Calculated properties

amorphous mixed oxide of indium, gallium and zinc in the atomic proportions 1:3:2, O atom (bonded to 1 In and 3 Ga; to 1 In and 2 Ga without the defect; 3.40 Å from the defect) at an O vacancy (charge 0; the missing O was bonded to 3 Ga; nearest metals Ga at 1.6 Å, Ga at 2.5 Å, Zn at 2.6 Å, Ga at 2.6 Å and Ga at 3.3 Å) / HSE06 on r²SCAN geometries (remark: such values missed their lab check; a learned potential made the glass) / electric quadrupole coupling constant C_Q of the O-17 nucleus: 2.37 MHz
amorphous In-Ga mixed oxide with a molar In-to-Ga ratio of 3:1, O atom (bonded to 1 In and 2 Ga; to 2 In and 2 Ga without the defect; 2.60 Å from the defect) at an O vacancy (charge +2; the missing O was bonded to 3 In and 1 Ga; nearest metals In at 2.1 Å, In at 2.2 Å, In at 2.6 Å, Ga at 2.6 Å and In at 3.6 Å) / LAK on r²SCAN geometries (remark: such values missed their lab check; a learned potential made the glass) / electric quadrupole coupling constant C_Q of the O-17 nucleus: 4.70 MHz
amorphous In-Ga-Zn oxide (In:Ga:Zn = 1:3:6), O atom (bonded to 1 In, 2 Ga and 1 Zn; 3.71 Å from the defect) at two interstitial H from a split H2 (charge 0; as one H on metal and a hydroxyl; the metals nearest to either H are Zn at 1.7 Å, Zn at 1.8 Å, Ga at 2.3 Å, Zn at 2.5 Å and In at 2.7 Å) / r²SCAN (remark: such values missed their lab check; a learned potential made the glass) / electric quadrupole coupling constant C_Q of the O-17 nucleus: -2.29 MHz / η (EFG): 0.77
amorphous In-Ga mixed oxide with a molar In-to-Ga ratio of 1:5, O atom (bonded to 1 In and 2 Ga; 3.91 Å from the defect) at an O vacancy (charge +2; the missing O was bonded to 3 Ga; nearest metals Ga at 2.1 Å, Ga at 2.3 Å, Ga at 2.7 Å, Ga at 2.7 Å and Ga at 3.8 Å) / r²SCAN (remark: such values missed their lab check; a learned potential made the glass) / electric quadrupole coupling constant C_Q of the O-17 nucleus: 5.38 MHz / η (EFG): 0.52
amorphous mixed oxide of indium, gallium and zinc in the atomic proportions 1:1:2, O atom (bonded to 1 In, 1 Ga and 2 Zn; 2.82 Å from the defect) at an O vacancy holding two H (charge +2; as one H on metal and a hydroxyl; the missing O was bonded to 2 In and 2 Zn; nearest metals Zn at 1.9 Å, In at 2.2 Å, In at 2.5 Å, Zn at 2.6 Å and Ga at 3.3 Å) / LAK on r²SCAN geometries (remark: such values missed their lab check; a learned potential made the glass; the sign means little, as η is near 1) / electric quadrupole coupling constant C_Q of the O-17 nucleus: 1.56 MHz
amorphous In-Ga-Zn oxide (In:Ga:Zn = 4:1:1), O atom (bonded to 4 In; 3.79 Å from the defect) at interstitial H (charge -1; as a hydroxyl; nearest metals In at 2.6 Å, In at 2.6 Å, In at 2.7 Å, Ga at 3.1 Å and In at 3.1 Å) / HSE06 on r²SCAN geometries (remark: such values missed their lab check; a learned potential made the glass; metals trap two of the electrons, and in HSE06 such forms are almost never as stable as charge +1; includes a lasting rearrangement of the glass) / electric quadrupole coupling constant C_Q of the O-17 nucleus: 1.25 MHz
amorphous In-Zn oxide (In:Zn = 1:1), O atom (bonded to 2 In and 2 Zn; 3.25 Å from the defect) at interstitial H (charge -1; as a hydroxyl; nearest metals In at 2.6 Å, Zn at 2.6 Å, In at 2.6 Å, In at 2.9 Å and Zn at 2.9 Å) / LAK on r²SCAN geometries (remark: such values missed their lab check; a learned potential made the glass; metals trap two of the electrons, and in HSE06 such forms are almost never as stable as charge +1; includes a lasting rearrangement of the glass) / electric quadrupole coupling constant C_Q of the O-17 nucleus: -2.56 MHz
amorphous mixed oxide of indium, gallium and zinc in the atomic proportions 5:1:3, O atom (bonded to 4 In; 3.28 Å from the defect) at an O vacancy holding one H (charge +1; as H on metal; the missing O was bonded to 2 In and 2 Zn; nearest metals Zn at 1.9 Å, Zn at 2.0 Å, In at 2.2 Å, In at 2.4 Å and Ga at 3.3 Å) / LAK on r²SCAN geometries (remark: such values missed their lab check; a learned potential made the glass) / electric quadrupole coupling constant C_Q of the O-17 nucleus: -2.82 MHz